At the HSE06 on r2SCAN geometries level, Ga-doped cubic ZnS (F-43m) with 6.25% of the Zn sites substituted (1.6×10²¹ cm⁻³) (periodically doped with neutral impurities, r2SCAN cell parameters from before doping, excluding SOC) (remark: not checked against measurements) shows a calculated mean energy of the majority-spin Ga s level in the gap (above the valence band edge) of 2.87 eV, a calculated bottom of the majority-spin Ga s level in the gap (above the valence band edge) of 2.77 eV, a calculated top of the majority-spin Ga s level in the gap (above the valence band edge) of 2.90 eV, a filling of the majority-spin Ga s level in the gap of 100 % and a share on Ga of the majority-spin Ga s level in the gap of 40 %.